Q: What does rev-vdW-DF2//r²SCAN+rVV10 give for the reaction O-Zr(NEtMe)3* + H2 → O-ZrH(NEtMe)2* + HNEtMe (co-reactant's ligand exchange; following O-H* + Zr(NEtMe)4 → O-Zr(NEtMe)3* + HNEtMe; the grafted Zr is bonded to one O and one OH of the surface) on SiO$_{2}$(101) (α-cristobalite, 4.9 single silanols/nm²) (A$_{cell}$ = 1.63 nm²) (remark: not checked against measurements)?
A: The pre-reaction adsorption energy (negative = energetically favorable) is -0.10 eV, the final-state energy with the by-product desorbed, referenced to the isolated reactants is 1.33 eV, the reaction energy from separated reactants to separated products at the most favorable site found is 0.94 eV, the energy change on going from infinitely separated reactants to surface-bound products, before any desorb is 0.36 eV and the energy of desorption of the volatile reaction product is 0.97 eV.

Task: estimate the DFT (r2SCAN) result for one impact of a neutral 35 eV Ar atom on restructured amorphous Si$_{3}$N$_{4}$ with fluorine and NH (θ$_{i}$ = 0°, aim point 0.1 Å off the centre of the largest gap between the top atoms, impact parameters 0.24 Å to H (1.7 Å below the top) and 0.37 Å to N (2.5 Å below the top), T = 0 K, at the instant of maximum force on the projectile) (remark: not checked against measurements; one trajectory, not a mean; a learned potential made the glass).
Answer: potential energy change ΔE$_{pot}$ from the resting slab and far-off projectile 11.12 eV

Q: What does rev-vdW-DF2 give for the reaction Mo(CH2CHCH2)Cp(CO)2* → Mo(cyclo[CCHCHCHCH])(CH2CHCH2)(CO)2* + H* on Mo(321) precovered with 1.8 (Cp) per nm² (1.67 nm² cell) (remark: this method missed its lab check on clean surfaces' barriers; the clean surface was searched harder than the layer)?
A: The transition-state destabilisation relative to the clean surface, both energies referenced to the gas (positive = less stable) is 0.56 eV.

Q: What does RPBE on rescaled r²SCAN geometries give for Ar at a vacancy trap on the Si sublattice of TiSi$_{2}$ (Cmcm) (lowest-energy Si site) (remark: not checked against measurements; the lowest interstitial has a host atom off its site, which may take a high barrier to reach; the small cell strains the interstitial, raising its energy; includes the vacancy's move to another kind of site)?
A: The log10 of the vacancy concentration per host atom required to trap 50% of the Ar at 100 °C is -59.5, the log10 of the vacancy concentration per host atom required to trap 50% of the Ar at 400 °C is -33.1 and the log10 of the vacancy concentration per host atom required to trap 50% of the Ar at 800 °C is -20.9.

Task: estimate the TASK result for near-interfacial nitrogen vacancy in the Si$_{2}$N$_{2}$O/Si(001) system (at a depth of 0.4 Å in amorphous Si$_{2}$N$_{2}$O from interface 1, 3-fold coordinated by Si) (remark: one site in one model; shallow levels aren't counted).
Answer: q for all E$_{F}$ within the Si band gap 1 e

Task: estimate the PBE0-D3(BJ) on r²SCAN+rVV10 geometries result for the reaction Hf-O + CH3OH → Hf-OCH3 + H-O of one molecule with one Hf-O bond in HfSiO$_{4}$ in non-crystalline form (average of 3 typical bonds) (remark: barely checked against measurements; a learned potential made the glass; probably about 0.2 eV too low, to judge by coupled cluster on molecules; the search is unsure in glasses with a metal; at some sites the attacked bond doesn't fully break).
Answer: barrier height ΔE‡ relative to the infinitely separated molecule and glass 1.53 eV

Task: estimate the HSE06 on r²SCAN geometries result for 4H-SiC (P63mc) with V on 2.78% of the C sites (1.3×10²¹ cm⁻³) (periodic array of neutral dopants, site beside 4 Si (hexagonal), at the undoped r2SCAN lattice, site symmetry m, no spin-orbit coupling) (remark: not checked against measurements; another form is close in energy, and other methods may prefer it).
Answer: calculated mean energy of the third-lowest minority-spin impurity band in the gap (above the valence band edge) 1.84 eV, calculated bottom of the third-lowest minority-spin impurity band in the gap (above the valence band edge) 1.72 eV, calculated top of the third-lowest minority-spin impurity band in the gap (above the valence band edge) 1.90 eV, filling of the third-lowest minority-spin impurity band in the gap 100 %, share on V of the third-lowest minority-spin impurity band in the gap 59 % and share on V's neighbors of the third-lowest minority-spin impurity band in the gap 14 %

Q: What does ωB97M(2) with measured sublimation enthalpies and rev-vdW-DF2's formation energy of the solid give for the reaction 13 Al(CH3CH(CH2)CH3)3(g) + 9 Cu(P(CH3)3)(acac)(g) → Cu9Al4(s) + 9 Al(CH3CH(CH2)CH3)2(acac)(g) + 21 CH3C(CH2)CH3(g) + 9 P(CH3)3(g) + 21/2 H2(g) (acac: acetylacetonate) (remark: the same calculation in ωB97M-V missed its lab check)?
A: The ΔH(298 K) of reaction is -6.67 eV.

Q: What does DFT (PBEsol) give for a 3-atom Nb cluster on bare RuAl(110) (lowest flat-lying form)?
A: The shortest Nb-Nb distance in the cluster is 2.49 Å, the shortest distance to a surface Ru atom is 2.36 Å, the Σq_Bader over the cluster atoms is 0.80 e, the cluster net spin magnetic moment from Hirshfeld analysis is 0.0 μB and the E$_{adh}$, frozen free-cluster reference (positive = bound) is 13.56 eV.

Q: What does DFT (r2SCAN) give for a regular bond between Si and O near the interface of HfO$_{2}$/SiO$_{2}$ on Si$_{0.75}$Ge$_{0.25}$(001) under strain to Si (0.5 Å into the amorphous SiO2 from interface 1, the upper (001) face of Si0.75Ge0.25 against SiO2, total charge 0, reaction: Si-O + HCl → Si-Cl + H-O) (remark: one path at one site in one model; not checked against measurements)?
A: The IS energy referenced to the separated reactants, neutral site and gas-phase HCl is 0.55 eV, the transition-state energy, E$_{TS}$, with the bare neutral site and HCl in the gas phase as the energy zero is 1.26 eV and the final-state energy on the reaction path, measured from the unreacted neutral site and isolated HCl is 0.60 eV.

Task: estimate the rev-vdW-DF2 result for the reaction Hf(NH)I3* → HfI3* + NH* on Hf/N-terminated HfN(100) (remark: this method puts whole depositions too far uphill).
Answer: reaction energy with each species adsorbed separately 2.25 eV

Task: estimate the ωB97M-V/SMD//B3LYP-D4 result for the aqueous-phase oxidation of AlCl2(H2O)-PH2 (a model cluster for AlP) with H2O2 at the Al-P bond (3 additional explicit water molecules, 1 M etchant, stepwise oxidation) (remark: this method missed its lab check; includes the metal's uptake of water; the metal may hold too few waters).
Answer: Gibbs free energy of the reactant complex relative to the separated reactants at 25 °C -4.1 kJ/mol, free energy of transition state TS1 above the separated reactants, transfer of 3 H, 25 °C 32.0 kJ/mol, Gibbs energy of the first intermediate relative to the separated reactants, with the bond whole and no new group other than water on the metal, 25 °C -63.0 kJ/mol, ΔG of TS2 vs. separated reactants (Al–O formation, 25 °C) -35.5 kJ/mol, relative free energy of the bond-intact second intermediate bearing a new non-aqua ligand on the metal (25 °C, sum of isolated reactants set to zero) -51.1 kJ/mol and ΔG(TS3, 2 H transfers) vs. separated reactants at 25 °C -25.0 kJ/mol

Task: estimate the r²SCAN ΔSCF result for a Ga atom (with a share of the trapped electrons; neighbours O at 1.93, 1.93, 2.01 and 2.05 Å; nearest metal In at 2.86 Å; 1.86 Å from the defect) at an O vacancy (charge 0; the missing O was bonded to 1 In and 2 Ga; nearest metals In at 1.5 Å, Ga at 1.9 Å, In at 3.2 Å, Ga at 3.2 Å and Ga at 3.4 Å) in amorphous InGaO_x (In/Ga = 2/1) (remark: not checked against measurements; a learned potential made the glass; includes a lasting rearrangement of the glass).
Answer: E$_{B}$(Ga 2p) − ⟨E$_{B}$(Ga 2p, defect-free film)⟩ -0.43 eV

Q: What does DFT (r2SCAN) give for Al$_{3}$Ir (P6$_{3}$/mmc) (Na$_{3}$As prototype, [2$\bar{1}$$\bar{1}$0] tensile loading, all other stresses zero) (remark: past the first instability in r2SCAN)?
A: The transverse strain ε_[0001] under an applied tensile strain of 20% is -1.6 %, the transverse strain ε_[0001] under an applied tensile strain of 22.5% is -2.0 %, the transverse strain ε_[0001] under an applied tensile strain of 25% is -2.4 % and the transverse strain ε_[0001] under an applied tensile strain of 27.5% is -2.7 %.

Q: What does PBE0-D3(BJ)//ωB97X-D3(BJ) give for the gas-phase dissociative ionization e⁻ + La(vinyl)3 → La(vinyl)2 + C2H3⁺ + 2 e⁻ (remark: not checked against measurements)?
A: The thermochemical threshold E$_{th}$(0 K) is 11.89 eV.

Task: estimate the hybrid DFT (HSE06) result for an O vacancy with added 2 H near the interface of SiO2 on Si(001) (model 2) (1.4 Å into the a-SiO$_{2}$ from interface 1) (remark: one site in one model; the passivant doesn't stay bonded at the defect).
Answer: total spin magnetic moment (q = +1) 1 μB and largest Hirshfeld-projected spin on any one atom, an Si atom, charge state +1 0.52 μB

Q: What does hybrid DFT (HSE06) give for interstitial Ga in zinc-blende GaP (F-43m) (net spin 1 μB at charge +2 and 0 μB at charge +1, in a metastable form at charge +1)?
A: The ε(+/2+) − E$_{v}$ is 0.63 eV and the E$_{c}$ − ε(+/2+) is 1.63 eV.

Q: What does HSE06 on r²SCAN+rVV10 geometries give for rs-AlN with 8.33 cation% Sr and 8.33 cation% Ge (unstressed, disorder represented by a single Al$_{40}$Sr$_{4}$Ge$_{4}$N$_{48}$ quasirandom cell) (remark: this method missed its lab check)?
A: The calculated E$_{g}$ (counting any defect levels) is 3.96 eV.

Task: estimate the r²SCAN+rVV10 on r²SCAN geometries result for an additional silver atom in the amorphous InGaZnO$_{4}$ matrix (charge state +2, averaged over cells) (remark: not checked against measurements; a learned potential made the glass).
Answer: migration barrier over 10 Å from the lowest-energy site 2.35 eV

Q: What does PBEsol on HSE06 geometries give for a Si vacancy (charge +1; spin moment 1 μB; 1.4 Å into the 4H-SiC from the interface at the C face (000-1) of 4H-SiC; nearest its centre are C at 0.5 Å, C at 1.6 Å and C at 1.7 Å) in a stack of SiO$_{2}$ on the (0001) and (000-1) surfaces of 4H-SiC (remark: atoms' shifts narrowly missed their lab check; one small model of the interface; atoms move off their sites)?
A: The initial-state contribution to the defect-induced Si 2p binding-energy shift ΔE$_{B}$ of an individual atom 3.1 Å from the defect center (algebraically higher of 2 distinct shifts at that distance) is 0.35 eV and the defect-induced Si 2p BE shift without final-state effects (mean of 2 atoms 3.2 Å from the defect center) is 1.51 eV.

Task: estimate the r²SCAN+rVV10 result for the band of the bend of OH bonded to two Al (the 3rd highest in wavenumber of 3 such; 2 modes per cell) at the reacting site after the step O-H* + SiPh(OMe)3 → O-SiPh(OMe)2* + MeOH on α-Al$_{2}$O$_{3}$(0001) (hydroxylated, bridging OH: 15.3 nm⁻²) (1.4 nm² per periodic cell) (remark: such values missed their lab check in r2SCAN+rVV10; the product may have lower forms).
Answer: intensity-weighted average harmonic wavenumber 852 cm^-1 and harmonic wavenumber with deuterium substituted for hydrogen 648 cm^-1

Task: estimate the hybrid DFT (HSE06) result for interstitial H near the interface of amorphous Y2O3 on amorphous SiO2 (1.3 Å into the amorphous SiO2 from interface 1, bonded to 1 O at charge +1, bonded to 1 Si at charge -1) (remark: one site in one model).
Answer: total spin magnetic moment (q = -1) 0.00 μB, closest-neighbor bond length of the H atom, to Si, charge state -1 1.484 Å and atomic charge of H in the intrinsic atomic orbital basis, charge state -1 -0.20 e

Task: estimate the PBEsol on r²SCAN+rVV10 geometries result for BaTiO$_{3}$ (perovskite, 8 f.u. cell, 6 Sr in place of Ba, 6 Zr in place of Ti) (a single unstressed quasirandom cell of Cc symmetry, pseudocubic lattice parameters a ≤ b ≤ c) (remark: not checked against measurements).
Answer: average zirconium Born charge along a 6.14 e, mean Born charge of zirconium in the b direction 6.14 e, average Born effective charge of Zr along the c axis 5.99 e, average titanium Born charge along a 6.15 e, mean Born charge of titanium in the b direction 6.15 e and average Born effective charge of Ti along the c axis 5.41 e

Task: estimate the rev-vdW-DF2 result for 6-layer MoS$_{2}$ in the AbA–BcB–CaC–AbA–CaC–AbA stacking order (bottom to top) (site order: bottom to top, uppercase = anion) (remark: not checked against measurements).
Answer: out-of-plane distance between the interfacial atomic planes of layers 1 and 2 from the bottom 3.016 Å, out-of-plane distance between the interfacial atomic planes of layers 2 and 3 from the bottom 3.015 Å, out-of-plane distance between the interfacial atomic planes of layers 3 and 4 from the bottom 3.015 Å, out-of-plane distance between the interfacial atomic planes of layers 4 and 5 from the bottom 3.016 Å and out-of-plane distance between the interfacial atomic planes of layers 5 and 6 from the bottom 3.018 Å

Q: What does DFT (PBEsol) give for a 5-atom Fe cluster on Rh(111) (lowest flat-lying form) (remark: its magnetic state differs between methods)?
A: The shortest Fe-Fe distance in the cluster is 2.40 Å, the shortest distance to a surface Rh atom is 2.36 Å, the Σq_Bader over the cluster atoms is 1.48 e, the cluster net spin magnetic moment from Hirshfeld analysis is 8.9 μB and the E$_{adh}$, frozen free-cluster reference (positive = bound) is 13.86 eV.

Task: estimate the DFT (r2SCAN) result for Ru substituting for Al at the coincidence interface of Al3Sc(111) with N-terminated TiN(111) (one solute atom per 0.87 nm², matched at 1:4 surface cells, rotated by 0°, TiN strained by -3.4% and -3.4%) (remark: not checked against measurements; an idealized interface, with no sites tried inside the TiN).
Answer: min E$_{seg}$ vs. substitutional solute in bulk Al$_{3}$Sc (E$_{seg}$ < 0: segregation favored) -0.13 eV

Q: What does r²SCAN+rVV10 give for the polar Pca2₁ phase of HfO$_{2}$ with 6.25 cat.% Sc and 3.12 cat.% Mo (cell relaxed to zero stress, single Hf$_{29}$Sc$_{2}$MoO$_{64}$ SQS, all units switched together via the tetragonal structure)?
A: The average displacement of the anions with respect to the cations is 0.569 Å and the path-averaged effective charge of an anion is -1.95 e.

Q: What does optB86b-vdW on r²SCAN geometries give for solute Co atoms in RhSi (Pnma) (chemical-potential range limited by precipitation of the pure elements or by vacancies forming spontaneously, without other compounds as competing phases) (remark: the same calculation in r2SCAN missed its lab check; this route is in doubt)?
A: The Q (V_Rh mechanism, equilibrium, Rh-rich, from the most stable site) is 5.52 eV and the Q (V_Rh mechanism, equilibrium, Si-rich, from the most stable site) is 3.95 eV.

Q: What does harmonic transition-state theory on RPBE//rev-vdW-DF2 give for the ZrCl$_{2}$–Cl bond-breaking step ZrCl$_{3}$* → ZrCl$_{2}$* + Cl* on Al-terminated D023-ZrAl$_{3}$(110)?
A: The log10 of the forward rate constant in s⁻¹ at 200 °C is 8.7, the log10 of the forward rate constant in s⁻¹ at 300 °C is 9.4, the log10 of the forward rate constant in s⁻¹ at 400 °C is 9.8 and the log10 of the site-normalized backward rate constant in s⁻¹ at unit coverages, 300 °C is 5.9.

Task: estimate the BEEF-vdW on rev-vdW-DF2 geometries result for an ordered monolayer of the amine C18H39N (R-NH2 → RNH2*, R = octadecyl) on uncoated wurtzite-phase ZnO (10$\bar{1}$0) (grafting density 4.47 molecules/nm², 3 per simulation cell) (remark: not checked against measurements).
Answer: SAM formation energy per molecule vs the unfunctionalized surface and gas-phase precursor (negative if exothermic) -2.08 eV

Task: estimate the one-shot HSE06 on r²SCAN+rVV10 orbitals and geometries result for a free-standing β-Ga$_{2}$O$_{3}$ (010) slab (C2/m phase) with 7 cation layers (orientation given in the axes of a 12.2 × 3.0 × 5.8 Å cell, both faces clean) (remark: not checked against measurements).
Answer: γ$_{surf}$ (mean of both faces) 1.36 J/m^2 and energy relative to the bulk β (C2/m) phase 418.9 meV per cation

Q: What does RPBE//r²SCAN+rVV10 give for the etch step (*Si)2(*SiH)SiH + I(g) → (*Si)2(*SiH)Si• + HI(g) (I• taking H) on Si(100)-(2×1):H with one H per dimer atom (A$_{cell}$ = 1.18 nm²) (remark: r2SCAN+rVV10 missed its lab check on barriers; a lower path may exist; semilocal DFT tends to lower or remove radicals' barriers; the gas has taken charge in one state, which semilocal DFT tends to put too low; the products lie above the transition state; the saddle covers only part of the step)?
A: The E$_{act}$ (adsorbed reactants → TS) is 0.07 eV and the max(E$_{later}$ − E$_{earlier}$) over all pairs of states on the reaction pathway, desorption included is 0.11 eV.